Computed values

We ran r2SCAN on orthorhombic CrMoAs2 (chromium molybdenum arsenide) (space group Pmc21, #26) (at 8 gigapascals) and found that its largest Cr–ligand distance in the first coordination shell is 2.501 Å and its relative volume change is -4.104 %.
We ran r2SCAN on Ta3Cr5 (space group Cmmm) and found that its largest Cr–ligand distance in the first coordination shell is 3.129 Å.
When orthorhombic CrFCl2 (space group Immm, #71) (-1% equibiaxial strain in (001)) is calculated with r²SCAN+rVV10, the largest Cr–ligand distance in the first coordination shell is 1.898 Å and the perpendicular strain ε_⊥ along the (001) normal is 0.928 %.
We ran r²SCAN+rVV10 on orthorhombic Cr2OSBr2 (space group Pmmn, #59) (at 1.5 gigapascals) and found that its largest Cr–ligand distance in the first coordination shell is 2.487 Å and its relative volume change is -4.502 %.
We ran PBEsol on orthorhombic CrMnAs2 (chromium manganese arsenide) (space group Pmn21, #31) (-0.5% equibiaxial strain in (100)) and found that its largest Cr–ligand distance in the first coordination shell is 2.862 Å and its perpendicular strain ε_⊥ along the (100) normal is 0.530 %.
We ran r2SCAN on orthorhombic TaNb2Cr2N5 (tantalum niobium chromium nitride) (space group Imm2, #44) (at 10 gigapascals) and found that its largest Cr–ligand distance in the first coordination shell is 2.124 Å and its relative volume change is -3.248 %.
We ran r2SCAN on IrCr2SbO8 (space group Cmmm) (+0.75% uniaxial strain along [001]) (remark: doubtful) and found that its largest Cr–ligand distance in the first coordination shell is 1.985 Å and its mean transverse strain ε_trans is -0.229 %.
When Ta11Cr (space group Cmmm) (+1.6% biaxial strain in the (001) plane) is calculated with r2SCAN, the largest Cr–ligand distance in the first coordination shell is 2.814 Å and the perpendicular strain ε_⊥ along the (001) normal is -1.876 %.
When monoclinic intermetallic CrCo2 (space group Cm, #8) (at 12 gigapascals) is calculated with PBEsol, the largest Cr–ligand distance in the first coordination shell is 2.482 Å and the relative volume change is -3.842 %.
We ran r²SCAN+rVV10 on monoclinic AgCrP2S6 (space group P2/c, #13) (+2.4% axial strain in the [001] direction) (remark: not the ground state) and found that its largest Cr–ligand distance in the first coordination shell is 2.469 Å and its mean transverse strain ε_trans is -0.529 %.
We ran PBEsol on orthorhombic CrSb2 (chromium antimonide) (space group Pnn2, #34) (-1% axial strain in the [100] direction) and found that its largest Cr–ligand distance in the first coordination shell is 2.688 Å and its mean transverse strain ε_trans is 0.330 %.
When CrRuP (space group Pnma) (+1.6% biaxial strain in the (001) plane) is calculated with r2SCAN, the largest Cr–ligand distance in the first coordination shell is 3.314 Å and the perpendicular strain ε_⊥ along the (001) normal is -0.956 %.
When weberite-type Na2NiCrF7 (-1% equibiaxial strain in (001)) is calculated with r2SCAN, the largest Cr–ligand distance in the first coordination shell is 1.933 Å and the perpendicular strain ε_⊥ along the (001) normal is 0.804 %.
When monoclinic Cr4CP3 (space group C2, #5) (at 12 gigapascals) is calculated with r2SCAN, the largest Cr–ligand distance in the first coordination shell is 2.403 Å and the relative volume change is -6.715 %.
We ran r2SCAN on orthorhombic intermetallic CrCo (space group Pnma, #62) (at 20 gigapascals) and found that its largest Cr–ligand distance in the first coordination shell is 2.467 Å and its relative volume change is -5.926 %.
We ran r2SCAN on Cr3WTi2C6 (space group C2/m) (-4.5% uniaxial strain along [010]) and found that its largest Cr–ligand distance in the first coordination shell is 2.129 Å and its mean transverse strain ε_trans is 1.132 %.